Computed values

Formula; Symmetry; Case; Functional; Volume [Å³ per atom]
PmP₂O₆Br; P1̄, #2; -; r2SCAN+rVV10; 18
Na2MgMn2P2H2; I4/mmm; -; DFT (r2SCAN); 15
Cu₃InO₃; I4₁32, #214; -; DFT (r2SCAN); 15
Al₂TiS₄; R3m, #160; -; r2SCAN+rVV10; 18
SnVO₃F; Pnma, #62; -; r2SCAN+rVV10; 15
MgSiO2(CO3); P1; -; r2SCAN+rVV10; 12
Mn₂Fe₃Al₃; Immm, #71; -; DFT (r2SCAN); 13
Cu2HgRuSe4; P2/m; -; r2SCAN+rVV10; 20
BaHf5Sn3; Pmmm; -; DFT (r2SCAN); 25
LaSc(BH₄)₆; Fm3̄, #202; -; DFT (r2SCAN); 10
CuGaO; P2₁/m, #11; -; DFT (r2SCAN); 11
barium manganese arsenide; I4/mmm, #139; -; DFT (r2SCAN); 23
ZnSn2SiO5; P21; -; r2SCAN+rVV10; 15
Y₂Mg₃P₄; P2/m, #10; -; r2SCAN+rVV10; 21
Au₂CSe; P1, #1; -; r2SCAN+rVV10; 18
Ga₂S₅; P2₁, #4; spin polarisation off; r2SCAN+rVV10; 24